Computed values

gas-phase reaction SiH3(SiMe3) → SiH2 + SiHMe3 by transition-state theory on PBE0-D3(BJ)//ωB97M-V (remark: not checked against measurements; the saddle lies below the separated products) -> log10 of the high-pressure-limit rate constant in s⁻¹ at 200 °C -9.2, log10 of the high-pressure-limit rate constant in s⁻¹ at 300 °C -4.5, log10 of the high-pressure-limit rate constant in s⁻¹ at 400 °C -1.3
gas-phase reaction BCl2(StBu) → BCl2(SH) + Me2C=CH2 by transition-state theory on ωB97M(2)//PBE0-D3(BJ) (remark: not checked against measurements) -> log10 of the high-pressure-limit rate constant in s⁻¹ at 200 °C -10.5, log10 of the high-pressure-limit rate constant in s⁻¹ at 300 °C -6.1, log10 of the high-pressure-limit rate constant in s⁻¹ at 400 °C -3.1
the gas-phase reaction AlMe2(NiPr2) → AlHMe2 + iPrN=CMe2 by transition-state theory on ωB97M-V//PBE0-D3(BJ) (remark: not checked against measurements; the saddle lies below the separated products) -> log10 of the high-pressure-limit rate constant in s⁻¹ at 200 °C -1.7, log10 of the high-pressure-limit rate constant in s⁻¹ at 300 °C 1.0, log10 of the high-pressure-limit rate constant in s⁻¹ at 400 °C 2.8
gas-phase reaction AlHMe2 → AlMe + CH4 by transition-state theory on PBE0-D3(BJ) (remark: not checked against measurements) -> log10 of the high-pressure-limit rate constant in s⁻¹ at 200 °C -19.4, log10 of the high-pressure-limit rate constant in s⁻¹ at 300 °C -13.7, log10 of the high-pressure-limit rate constant in s⁻¹ at 400 °C -9.6
gas-phase reaction Mo(O)HCl2 → MoOCl + HCl by transition-state theory on CCSD(T)//PBE0-D3(BJ) (remark: not checked against measurements; a large T1 diagnostic; the program warned about an electronic state; the products need a change of spin) -> log10 of the high-pressure-limit rate constant in s⁻¹ at 200 °C -13.0, log10 of the high-pressure-limit rate constant in s⁻¹ at 300 °C -8.3, log10 of the high-pressure-limit rate constant in s⁻¹ at 400 °C -5.0
gas-phase reaction Sn(NEtMe)4 → Sn(NHMe)(NEtMe)3 + C2H4 by transition-state theory on ωB97M(2)//PBE0-D3(BJ) (remark: not checked against measurements) -> log10 of the high-pressure-limit rate constant in s⁻¹ at 200 °C -15.8, log10 of the high-pressure-limit rate constant in s⁻¹ at 300 °C -10.7, log10 of the high-pressure-limit rate constant in s⁻¹ at 400 °C -7.1
gas-phase reaction In(NEt2)3 → InH(NEt2)2 + EtN=CHMe by transition-state theory on ωB97M-V//PBE0-D3(BJ) (remark: not checked against measurements) -> log10 of the high-pressure-limit rate constant in s⁻¹ at 200 °C -3.4, log10 of the high-pressure-limit rate constant in s⁻¹ at 300 °C -0.5, log10 of the high-pressure-limit rate constant in s⁻¹ at 400 °C 1.6
gas-phase reaction Sn(NEtMe)2 → SnH(NEtMe) + MeN=CHMe by transition-state theory on CCSD(T)//PBE0-D3(BJ) (remark: not checked against measurements) -> log10 of the high-pressure-limit rate constant in s⁻¹ at 200 °C -1.6, log10 of the high-pressure-limit rate constant in s⁻¹ at 300 °C 1.1, log10 of the high-pressure-limit rate constant in s⁻¹ at 400 °C 2.9
gas-phase reaction BiH2(tBu) → BiH + isobutane by transition-state theory on ωB97M-V//PBE0-D3(BJ) (remark: not checked against measurements; the products need a change of spin) -> log10 of the high-pressure-limit rate constant in s⁻¹ at 200 °C -3.1, log10 of the high-pressure-limit rate constant in s⁻¹ at 300 °C -0.2, log10 of the high-pressure-limit rate constant in s⁻¹ at 400 °C 1.8
the gas-phase reaction TaF4(NMe2) → TaHF4 + MeN=CH2 by transition-state theory on ωB97M-V//PBE0-D3(BJ) (remark: not checked against measurements; the saddle lies below the separated products) -> log10 of the high-pressure-limit rate constant in s⁻¹ at 200 °C -7.6, log10 of the high-pressure-limit rate constant in s⁻¹ at 300 °C -4.0, log10 of the high-pressure-limit rate constant in s⁻¹ at 400 °C -1.4
gas-phase reaction SEt2 → SHEt + C2H4 by transition-state theory on r2SCAN-D4//PBE0-D3(BJ) (remark: not checked against measurements) -> log10 of the high-pressure-limit rate constant in s⁻¹ at 200 °C -14.0, log10 of the high-pressure-limit rate constant in s⁻¹ at 300 °C -9.1, log10 of the high-pressure-limit rate constant in s⁻¹ at 400 °C -5.6
gas-phase reaction TaF4(OiPr) → TaHF4 + Me2CO by transition-state theory on r2SCAN-D4//ωB97M-V (remark: not checked against measurements; the saddle lies below the separated products) -> log10 of the high-pressure-limit rate constant in s⁻¹ at 200 °C -5.8, log10 of the high-pressure-limit rate constant in s⁻¹ at 300 °C -2.3, log10 of the high-pressure-limit rate constant in s⁻¹ at 400 °C 0.0
the gas-phase reaction As(NMe2)3 → AsH(NMe2)2 + MeN=CH2 by transition-state theory on r2SCAN-D4//PBE0-D3(BJ) (remark: not checked against measurements) -> log10 of the high-pressure-limit rate constant in s⁻¹ at 200 °C -19.0, log10 of the high-pressure-limit rate constant in s⁻¹ at 300 °C -13.3, log10 of the high-pressure-limit rate constant in s⁻¹ at 400 °C -9.2
gas-phase reaction AlMe2(NHtBu) → AlMe2(NH2) + Me2C=CH2 by transition-state theory on ωB97M-V//PBE0-D3(BJ) (remark: not checked against measurements) -> log10 of the high-pressure-limit rate constant in s⁻¹ at 200 °C -19.6, log10 of the high-pressure-limit rate constant in s⁻¹ at 300 °C -13.8, log10 of the high-pressure-limit rate constant in s⁻¹ at 400 °C -9.7
gas-phase reaction Si(vinyl)Cl3 → SiHCl3 + C2H2 by transition-state theory on ωB97M(2)//PBE0-D3(BJ) (remark: not checked against measurements) -> log10 of the high-pressure-limit rate constant in s⁻¹ at 200 °C -29.5, log10 of the high-pressure-limit rate constant in s⁻¹ at 300 °C -22.0, log10 of the high-pressure-limit rate constant in s⁻¹ at 400 °C -16.7
gas-phase reaction TiCpEt3 → TiCpHEt2 + C2H4 by transition-state theory on r2SCAN-D4//PBE0-D3(BJ) (remark: not checked against measurements) -> log10 of the high-pressure-limit rate constant in s⁻¹ at 200 °C -2.5, log10 of the high-pressure-limit rate constant in s⁻¹ at 300 °C 0.2, log10 of the high-pressure-limit rate constant in s⁻¹ at 400 °C 2.1
gas-phase reaction Hf(NMe2)4 → HfH(NMe2)3 + MeN=CH2 by transition-state theory on PBE0-D3(BJ) (remark: not checked against measurements; the saddle lies below the separated products) -> log10 of the high-pressure-limit rate constant in s⁻¹ at 200 °C -7.8, log10 of the high-pressure-limit rate constant in s⁻¹ at 300 °C -4.2, log10 of the high-pressure-limit rate constant in s⁻¹ at 400 °C -1.6
gas-phase reaction AlH2(NH2) → AlH + NH3 by transition-state theory on CCSD(T)//PBE0-D3(BJ) (remark: not checked against measurements) -> log10 of the high-pressure-limit rate constant in s⁻¹ at 200 °C -19.1, log10 of the high-pressure-limit rate constant in s⁻¹ at 300 °C -13.4, log10 of the high-pressure-limit rate constant in s⁻¹ at 400 °C -9.3
gas-phase reaction SnH3Cl → SnH2 + HCl by transition-state theory on ωB97M-V//PBE0-D3(BJ) (remark: not checked against measurements) -> log10 of the high-pressure-limit rate constant in s⁻¹ at 200 °C -9.1, log10 of the high-pressure-limit rate constant in s⁻¹ at 300 °C -5.1, log10 of the high-pressure-limit rate constant in s⁻¹ at 400 °C -2.2
the gas-phase reaction SiH3(NHEt) → SiH3(NH2) + C2H4 by transition-state theory on ωB97M(2)//PBE0-D3(BJ) (remark: not checked against measurements) -> log10 of the high-pressure-limit rate constant in s⁻¹ at 200 °C -20.1, log10 of the high-pressure-limit rate constant in s⁻¹ at 300 °C -14.3, log10 of the high-pressure-limit rate constant in s⁻¹ at 400 °C -10.1
gas-phase reaction GeCl3(OiPr) → GeCl3(OH) + propene by transition-state theory on r2SCAN-D4//PBE0-D3(BJ) (remark: not checked against measurements) -> log10 of the high-pressure-limit rate constant in s⁻¹ at 200 °C -8.8, log10 of the high-pressure-limit rate constant in s⁻¹ at 300 °C -4.8, log10 of the high-pressure-limit rate constant in s⁻¹ at 400 °C -2.0
the gas-phase reaction SiF3(StBu) → SiF3(SH) + Me2C=CH2 by transition-state theory on PBE0-D3(BJ) (remark: not checked against measurements) -> log10 of the high-pressure-limit rate constant in s⁻¹ at 200 °C -5.4, log10 of the high-pressure-limit rate constant in s⁻¹ at 300 °C -2.0, log10 of the high-pressure-limit rate constant in s⁻¹ at 400 °C 0.4
the gas-phase reaction BMe2(OMe) → BHMe2 + HCHO by transition-state theory on ωB97M-V//PBE0-D3(BJ) (remark: not checked against measurements) -> log10 of the high-pressure-limit rate constant in s⁻¹ at 200 °C -14.6, log10 of the high-pressure-limit rate constant in s⁻¹ at 300 °C -9.7, log10 of the high-pressure-limit rate constant in s⁻¹ at 400 °C -6.3
the gas-phase reaction Zr(vinyl)Cl3 → ZrHCl3 + C2H2 by transition-state theory on r2SCAN-D4//PBE0-D3(BJ) (remark: not checked against measurements; the saddle lies below the separated products) -> log10 of the high-pressure-limit rate constant in s⁻¹ at 200 °C -6.7, log10 of the high-pressure-limit rate constant in s⁻¹ at 300 °C -3.2, log10 of the high-pressure-limit rate constant in s⁻¹ at 400 °C -0.7